{"formula": "Ga₅Al₂SbAs₆", "sg": "#160", "case": "+3% [112̄0] uniaxial strain, lateral dimensions fixed", "xc": "MACE-MPA-0 (machine-learned potential)", "lowest optical phonon frequency at Γ (imaginary shown as negative) [cm^-1]": 28.32}
{"formula": "CaY₂SnO₆", "sg": "#146", "case": "(101̄0) in-plane biaxial strain of +3%", "xc": "DFT (PBEsol)", "lowest optical phonon frequency at Γ (imaginary shown as negative) [cm^-1]": 137.5}
{"formula": "Ga₄AlSb₄As", "sg": "#119", "xc": "MACE-MPA-0 (machine-learned potential)", "lowest optical phonon frequency at Γ (imaginary shown as negative) [cm^-1]": 46.78}
{"formula": "MoGeO₂", "sg": "#166", "case": "[112̄0] axis strained uniaxially by -2%", "xc": "hybrid DFT (HSE06)", "lowest optical phonon frequency at Γ (imaginary shown as negative) [cm^-1]": 81.33}
{"formula": "SnGeSiO₆", "sg": "#149", "case": "(0001) in-plane biaxial strain of -4.5%", "xc": "rigid-ion Morse (force field)", "lowest optical phonon frequency at Γ (imaginary shown as negative) [cm^-1]": 226.9}
{"formula": "Ti₃TaSi₂", "sg": "#65", "xc": "SevenNet-l3i5 (machine-learned potential)", "lowest optical phonon frequency at Γ (imaginary shown as negative) [cm^-1]": 119.6}
{"formula": "TaMo₄", "sg": "#87", "case": "(001) in-plane biaxial strain of +2.4%", "xc": "hybrid DFT (HSE06)", "lowest optical phonon frequency at Γ (imaginary shown as negative) [cm^-1]": 148.3}
{"formula": "stannite Cu₂CdSnSe₄", "case": "(100) in-plane biaxial strain of -1.2%", "xc": "DFT (PBEsol)", "lowest optical phonon frequency at Γ (imaginary shown as negative) [cm^-1]": 42.49}
{"formula": "BaSrO₄", "sg": "#65", "case": "(100) in-plane biaxial strain of -0.5%", "xc": "r2SCAN+D4", "lowest optical phonon frequency at Γ (imaginary shown as negative) [cm^-1]": -91.75, "average electronic part of the relative permittivity": 3.256, "isotropically averaged refractive index n(λ → ∞)": 1.804}
{"formula": "L12 Pd3Sn", "sg": "Pm-3m", "case": "+3.6% biaxial strain in the (001) plane, other dimensions held", "xc": "PET-OMat-S (machine-learned potential)", "lowest optical phonon frequency at Γ (imaginary shown as negative) [cm^-1]": 72.82}
{"formula": "Sc4La3BiO12", "sg": "P1", "xc": "DFT (r2SCAN)", "lowest optical phonon frequency at Γ (imaginary shown as negative) [cm^-1]": 35.55, "average electronic part of the relative permittivity": 4.857, "isotropically averaged refractive index n(λ → ∞)": 2.204}
{"formula": "Rb2TeO3", "sg": "P321", "xc": "DFT (PBEsol)", "lowest optical phonon frequency at Γ (imaginary shown as negative) [cm^-1]": 57.32, "average electronic part of the relative permittivity": 2.882, "isotropically averaged refractive index n(λ → ∞)": 1.698, "ne − no": -0.047}